DFT results

1. orthorhombic CaO4Ru [Pbcn]: r²SCAN with the gap of HSE06, with independent particles 248 nm k value of the film 1.33, optical constant n of the film at a wavelength of 248 nm 2.24
2. monoclinic magnesium wolframate: r²SCAN+U with the gap of HSE06, with independent particles 248 nm k value of the film 0.13, optical constant n of the film at a wavelength of 248 nm 2.83
3. monoclinic IrO5V [C2/c]: r²SCAN+U, with independent particles 248 nm k value of the film 1.31, optical constant n of the film at a wavelength of 248 nm 2.16
4. tetragonal dicalcium manganate [I4_1/acd]: r²SCAN with the gap of HSE06, with independent particles 248 nm k value of the film 1.29, optical constant n of the film at a wavelength of 248 nm 2.43